Simulation summary

Calculations on the (10-11) surface of Mn2S3 [R-3] (ending in half a plane of S over half a plane of Mn, half a plane of S and S) with r2SCAN meta-GGA yield an E_vac − EF of 5.86 eV.

With r2SCAN with HSE06 band edges, we obtain for an aluminum-on-calcium antisite (AlCa) in monoclinic Ca4Al2Si2O11 [C2, no. 5] (4c site at fractional coordinates (0.24, 0.51, 0.22), growth optimized for forming this defect) a formation energy ΔEf with the Fermi level at the center of the bandgap of 1.91 eV.

Calculations on the (10-1) face of monoclinic double perovskite Sr2ScNbO6 (outermost layer O, subsurface O and O, from the bulk band edges) with r2SCAN meta-GGA yield a valence band maximum below the vacuum level of 6.47 eV.

Calculations on the (111) face of cubic ThRu2 [Fd-3m, no. 227] (outermost layer Ru, subsurface Th and, on the other side, outermost layer Th, subsurface 3 Ru) with r2SCAN meta-GGA yield an avg. surface energy γs of 1.92 J/m² and a mean tensile surface stress averaged over in-plane directions of 4.6 N/m.

With r2SCAN with HSE06 band edges, we obtain for a carbon-for-oxygen substitution (CO) in rhombohedral Mg3TeO6 [R-3, no. 148] (at (0.03, 0.2, 0.4), Wyckoff 18f) (remark: further charges may be stable) a number of unpaired electrons in the +4 charge state of 0.00, a number of unpaired electrons in the +3 charge state of 1, a number of unpaired electrons in the +2 charge state of 0.00, a number of unpaired electrons in the +1 charge state of 1, a number of unpaired electrons in the 0 charge state of 2 and a number of unpaired electrons in the -1 charge state of 1.

Calculations on the strontium–nitrogen complex (SrHf–NO) in m-HfO2 with HSE06 hybrid DFT yield a metastable (2+/+) level relative to the valence band maximum of 2.07 eV, a metastable (2+/+) level's depth below the conduction band minimum of 3.62 eV, a metastable (−/2−) level relative to the valence band maximum of 2.75 eV, a metastable (−/2−) level's depth below the conduction band minimum of 2.94 eV, a metastable (2−/3−) level relative to the valence band maximum of 2.58 eV and a metastable (2−/3−) level's depth below the conduction band minimum of 3.11 eV.

With r2SCAN+U, we obtain for the (011) face of orthorhombic V2SiO5 [Fddd, no. 70] (outermost layer a half layer of V, subsurface O) an out-of-plane displacement of outer vanadium atoms (positive away from the slab centre) of -0.62 Å.

With r2SCAN+U, we obtain for a neutral O vacancy in Ba2CoSi2O7 [P-421m] (site 8f at 0.08 0.2 0.82, O-rich) an energy of formation of 5.91 eV.

With r2SCAN with HSE06 band edges, we obtain for a sulfur interstitial (S_i) in tetragonal Mg4CdS5 [I-4m2, no. 119] (in the growth limit that most favours this defect) a formation energy at the VBM for charge state +3 of 1.10 eV, a formation energy at the VBM for charge state +2 of 0.66 eV, a formation energy at the VBM for charge state +1 of 0.84 eV, a formation energy at the VBM for charge state 0 of 1.56 eV, a formation energy at the VBM for charge state -1 of 5.47 eV and a formation energy at the VBM for charge state -2 of 8.34 eV.

Calculations on the neutral selenium vacancy (VSe) in nevskite (BiSe) (2d (1/3, 2/3, z) with z = 0.06, Se-rich chemical potentials) with r2SCAN+rVV10 yield an energy of formation of 1.99 eV.

With r2SCAN meta-GGA, we obtain for the (001) face of tetragonal Sr2Mn3Sb2O2 [I4/mmm, no. 139] (outermost layer Sb, subsurface 2 Mn) an E_vac − EF of 5.64 eV.

Calculations on the (22-1) surface of C12H16CaK2N12O16 [C2/m] (ending in HO (out of HON) over H (out of C2H2ON), CN (out of CHN), HO2, half a plane of K2C2, HON, H (out of CHN), C2HON (out of C2H2ON), N (out of HON) and CHON) with r2SCAN+rVV10 yield an energy of occupied surface states above the valence band maximum of 0.18 eV and an isotropic part of the surface stress tensor (positive for tension) of 0.2 N/m.

Calculations on a strontium-for-potassium substitution (SrK) in tetragonal K2MgH4 [I4/mmm, no. 139] (μi fixed by the host's decomposition phases) with r2SCAN with HSE06 band edges yield a formation energy at the VBM for charge state +1 of -2.83 eV and a formation energy at the VBM for charge state 0 of 1.56 eV.

Calculations on MnTi2Se6 [C2/m] with r2SCAN+rVV10 yield a formation energy of -1.08 eV/atom.

With HSE06 hybrid DFT, we obtain for monoclinic SrAs2O4 [C2/m, no. 12] a calculated monolayer band gap of 5.06 eV.

With r2SCAN meta-GGA, we obtain for the (100) face of orthorhombic BaLaCuO3 [Cmcm, no. 63] (outermost layer BaLaCuO3, subsurface BaLaCuO3) a specific surface energy of 0.79 J/m².